Calculated properties

crystal  symmetry  case  theory  remark  result
SrCaAl₂Si₂O₈F₂  C2, No. 5  -  PBEsol  doubtful  reciprocal of the direction-averaged inverse hole effective mass 3.061 m₀
K2Na2MgZn3P4  Fmm2  -  HSE06  doubtful  reciprocal of the direction-averaged inverse hole effective mass 0.557 m₀
rock-salt KCl  Fm-3m  on the lattice of TlCl  LDA  -  reciprocal of the direction-averaged inverse hole effective mass 1.449 m₀
Li₂PbGeTeS₂Se  Cm, No. 8  -  optPBE-vdW  doubtful  reciprocal of the direction-averaged inverse hole effective mass 0.802 m₀
CsKRbLaI₆  R3, No. 146  -  mBEEF  -  reciprocal of the direction-averaged inverse hole effective mass 6.033 m₀; alloy formation enthalpy from the R3 parent compounds CsRb₂LaI₆ and CsK₂LaI₆ -1.523 meV atom⁻¹
MgZn₄SeTe₄  Imm2, No. 44  -  r2SCAN  -  reciprocal of the direction-averaged inverse hole effective mass 0.383 m₀
CaPdTe  F-43m  -  r²SCAN-L  -  reciprocal of the direction-averaged inverse hole effective mass 0.129 m₀
SrGeV₂O₈  P3̄, No. 147  -  r2SCAN  doubtful  reciprocal of the direction-averaged inverse hole effective mass 2.737 m₀
In₇As₂P₅  R3m, No. 160  -  r²SCAN+D3(BJ)-ATM  -  reciprocal of the direction-averaged inverse hole effective mass 0.147 m₀
AgCuF₆  P312, No. 149  -  r2SCAN  doubtful  reciprocal of the direction-averaged inverse hole effective mass 1.638 m₀
RbCd4P2As  P4/mmm  -  r²SCAN+SOC  -  reciprocal of the direction-averaged inverse hole effective mass 0.225 m₀
Ba2SeH2  P-3m1  -  mBEEF  -  reciprocal of the direction-averaged inverse hole effective mass 0.758 m₀